Na2H4InO4F (space group P4/nmm) / HSE06 hybrid DFT / ρ 2.709 g/cm^3 / mean nearest-neighbour (NN) spacing 1.360 Å / a-axis lattice constant 7.875 Å / lattice constant c 4.899 Å / ⟨d⟩ from the F site to its 4 NNs 1.727 Å
Au7PdNi (space group #162) / r2SCAN meta-GGA / ρ 17.23 g/cm^3 / mean nearest-neighbour (NN) spacing 2.786 Å / a-axis lattice constant 4.990 Å / lattice constant c 13.80 Å / ⟨d⟩ from the Ni site to its 12 NNs 2.796 Å
Ge5Te7 (space group #12) / r2SCAN meta-GGA / ρ 6.170 g/cm^3 / mean nearest-neighbour (NN) spacing 2.801 Å / a-axis lattice constant 13.69 Å / lattice constant b 4.034 Å / lattice constant c 12.32 Å / β (conventional cell) 96.28 deg
PtFe4Mn4 (space group #139) / DFT (PBEsol) / ρ 10.38 g/cm^3 / mean nearest-neighbour (NN) spacing 2.369 Å / a-axis lattice constant 8.574 Å / lattice constant c 2.779 Å / ⟨d⟩ from the Pt site to its 8 NNs 2.560 Å
C11H20N2Se3 (space group P1) / rVV10 / ρ 1.859 g/cm^3 / mean nearest-neighbour (NN) spacing 1.194 Å / a-axis lattice constant 6.229 Å / lattice constant b 7.860 Å / lattice constant c 8.274 Å / mean first-shell distance at the Se site 1.838 Å
ZrW3S7Te (space group #156) / r²SCAN+D3(BJ) / ρ 6.960 g/cm^3 / mean nearest-neighbour (NN) spacing 2.474 Å / a-axis lattice constant 3.302 Å / lattice constant c 25.14 Å / ⟨d⟩ from the Zr site to its 6 NNs 2.512 Å
MoHf3C4 (space group #139) / r2SCAN meta-GGA / ρ 11.90 g/cm^3 / mean nearest-neighbour (NN) spacing 2.278 Å / a-axis lattice constant 4.556 Å / lattice constant c 9.139 Å / ⟨d⟩ from the Hf site to its 6 NNs 2.280 Å
Ge4Si3 (space group #160) / r2SCAN meta-GGA / ρ 4.125 g/cm^3 / mean nearest-neighbour (NN) spacing 2.400 Å / a-axis lattice constant 3.936 Å / lattice constant c 67.47 Å / ⟨d⟩ from the Ge site to its 4 NNs 2.419 Å
Pb7Si2C3 (space group #156) / r2SCAN meta-GGA / ρ 9.047 g/cm^3 / mean nearest-neighbour (NN) spacing 2.462 Å / a-axis lattice constant 3.409 Å / lattice constant c 28.14 Å / mean first-shell distance at the Pb site 2.973 Å
Au2SnCl8 (space group #2) / r²SCAN+D3(BJ) / ρ 4.767 g/cm^3 / mean nearest-neighbour (NN) spacing 2.338 Å / a-axis lattice constant 5.527 Å / lattice constant b 7.316 Å / lattice constant c 7.486 Å / mean first-shell distance at the Cl site 2.419 Å
ordered PbMg0.5Hg0.5Te2 (space group #65) / r2SCAN meta-GGA / ρ 7.423 g/cm^3 / mean nearest-neighbour (NN) spacing 2.998 Å / a-axis lattice constant 8.953 Å / lattice constant b 12.87 Å / lattice constant c 4.465 Å / ⟨d⟩ from the Mg site to its 6 NNs 3.120 Å
InYN2 (space group #12) / r2SCAN meta-GGA / ρ 7.023 g/cm^3 / mean nearest-neighbour (NN) spacing 2.333 Å / a-axis lattice constant 5.774 Å / lattice constant b 10.28 Å / lattice constant c 5.826 Å / β (conventional cell) 108.1 deg
AgRb4I5 (space group #71) / DFT (PBEsol) / ρ 4.199 g/cm^3 / mean nearest-neighbour (NN) spacing 3.388 Å / a-axis lattice constant 4.730 Å / lattice constant b 7.121 Å / lattice constant c 25.46 Å / ⟨d⟩ from the Ag site to its 6 NNs 3.223 Å
Co4MnTi (space group #216), -1.5% biaxial strain in the (001) plane / DFT (PBEsol) / ρ 8.193 g/cm^3 / mean nearest-neighbour (NN) spacing 2.403 Å / distance from cobalt to the closest atom in its first coordination shell 2.266 Å / maximum first-shell Co–neighbour separation r_max 2.315 Å / ε_zz (z normal to the (001) plane) 1.469 %
SnMg5Se4Te2 (space group P3m1) / HSE06 hybrid DFT / ρ 3.695 g/cm^3 / mean nearest-neighbour (NN) spacing 2.643 Å / a-axis lattice constant 4.383 Å / lattice constant c 21.91 Å / ⟨d⟩ from the Sn site to its 3 NNs 2.853 Å
VRuMn2 (space group P4/mmm) / DFT (PBEsol) (remark: not the ground state) / ρ 9.009 g/cm^3 / mean nearest-neighbour (NN) spacing 2.515 Å / a-axis lattice constant 3.557 Å / lattice constant c 3.816 Å / ⟨d⟩ from the Mn site to its 12 NNs 2.577 Å
Nb3C2 (space group #63) / DFT (PBEsol) / ρ 8.148 g/cm^3 / mean nearest-neighbour (NN) spacing 2.167 Å / a-axis lattice constant 3.127 Å / lattice constant b 10.14 Å / lattice constant c 7.783 Å / ⟨d⟩ from the Nb site to its 4 NNs 2.255 Å
Ni6AgAl2 (space group Fmmm) / DFT (PBEsol) / ρ 8.155 g/cm^3 / mean nearest-neighbour (NN) spacing 2.426 Å / a-axis lattice constant 3.740 Å / lattice constant b 9.983 Å / lattice constant c 11.21 Å / mean first-shell distance at the Ni site 2.581 Å
B1 CdO / r²SCAN+D3(BJ) / ρ 8.181 g/cm^3 / mean nearest-neighbour (NN) spacing 2.353 Å / a-axis lattice constant 4.706 Å / ⟨d⟩ from the Cd site to its 4 NNs 2.353 Å [measured: density 8.1 g/cm³ (298 K), a = 4.7 Å]
CoPd4 (space group I4/m), spins alternating (001) planes / DFT (PBEsol) / ρ 11.59 g/cm^3 / mean nearest-neighbour (NN) spacing 2.678 Å
NbZrF6 (space group #225) / r2SCAN meta-GGA / ρ 3.447 g/cm^3 / a-axis lattice constant 8.313 Å
NiPd6 (space group #12) / r2SCAN meta-GGA / ρ 11.41 g/cm^3 / mean nearest-neighbour (NN) spacing 2.691 Å / a-axis lattice constant 8.636 Å / lattice constant b 3.891 Å / lattice constant c 6.093 Å / β (conventional cell) 97.64 deg
Al3Rh4Ir2Ge3 (space group #47) / r2SCAN meta-GGA / ρ 10.98 g/cm^3 / mean nearest-neighbour (NN) spacing 2.622 Å / a-axis lattice constant 2.893 Å / lattice constant b 5.779 Å / lattice constant c 9.903 Å / ⟨d⟩ from the Ge site to its 8 NNs 2.629 Å
ordered CGe0.25Si1.75 (space group #156) / r2SCAN meta-GGA / ρ 3.059 g/cm^3 / mean nearest-neighbour (NN) spacing 1.981 Å / a-axis lattice constant 3.423 Å / lattice constant c 16.97 Å / ⟨d⟩ from the C site to its 4 NNs 2.007 Å